Q: What does GGA-PBEsol give for rhombohedral Sc4YAl3N8 [R3m, rhombohedral]?
A: The K0 is 217 GPa.

Q: What does GGA-PBEsol give for rhombohedral CdGaSbS [R3m, rhombohedral]?
A: The K0 is 56 GPa.

Q: What does HSE give for cubic CoAlSb [F-43m, cubic]?
A: The K0 is 138 GPa.

Task: estimate the r²SCAN result for NaTlCdTe2 [C2/m].
Answer: K0 21 GPa

Task: estimate the rVV10 result for rhombohedral SnGeS3 [R-3, rhombohedral].
Answer: K0 36 GPa

Q: What does AFQMC give for cubic MgTe [F-43m, cubic]?
A: The K0 is 40 GPa.

Q: What does PET-OMat-S (machine-learned potential) give for orthorhombic Mn5FeAl3 [Fmm2, orthorhombic]?
A: The K0 is 183 GPa.

Q: What does GGA-PBEsol give for Ni2AuIn [P4/mmm]?
A: The K0 is 171 GPa.

Task: estimate the MACE-MPA-0 (machine-learned potential) result for orthorhombic TaMoZnPt [Pmmm, orthorhombic].
Answer: K0 232 GPa

Task: estimate the PET-OMAD-S (machine-learned potential) result for tetragonal CuHg2AlS4 [I-4, tetragonal].
Answer: K0 71 GPa

Task: estimate the PET-MAD-S 1.6 (machine-learned potential) result for Sn6S3Te2Se [Cm].
Answer: K0 27 GPa

Task: estimate the SevenNet-0 (machine-learned potential) result for orthorhombic V5Pt [Cmmm, orthorhombic].
Answer: K0 224 GPa

Task: estimate the GGA-PBEsol result for trigonal K3RbTl4S4 [P3m1, trigonal].
Answer: K0 18 GPa

Task: estimate the PET-MAD-S 1.6 (machine-learned potential) result for rhombohedral Ti2InS [R3m, rhombohedral].
Answer: K0 108 GPa

Q: What does PET-OMat-S (machine-learned potential) give for ScRhAu2 [I4/mmm]?
A: The K0 is 151 GPa.

Q: What does PET-OMat-S (machine-learned potential) give for monoclinic Ta10NbV [C2/m, monoclinic]?
A: The K0 is 184 GPa.

Q: What does GGA-PBEsol give for orthorhombic NbVCu8 [Cmmm, orthorhombic]?
A: The K0 is 172 GPa.

Q: What does PET-OMat-S (machine-learned potential) give for orthorhombic Zr3MoPt2Si3 [Amm2, orthorhombic]?
A: The K0 is 175 GPa.

Q: What does PET-OMat-S+D3(BJ) (machine-learned potential) give for rhombohedral LiCaTeI [R3m, rhombohedral]?
A: The K0 is 17 GPa.

Q: What does MACE-MPA-0 (machine-learned potential) give for cubic MgY3C [Pm-3m, cubic]?
A: The K0 is 65 GPa.

Q: What does GGA-PBEsol give for HfCuAl [P4/nmm]?
A: The K0 is 122 GPa.

Q: What does PET-OMAD-S (machine-learned potential) give for monoclinic Au6In [C2/m, monoclinic]?
A: The K0 is 144 GPa.

Task: estimate the PET-MAD-S 1.6 (machine-learned potential) result for monoclinic Ca4N4SeS [C2, monoclinic].
Answer: K0 54 GPa

Q: What does GGA-PBEsol give for rhombohedral LaZnAuAg [R3m, rhombohedral]?
A: The K0 is 78 GPa.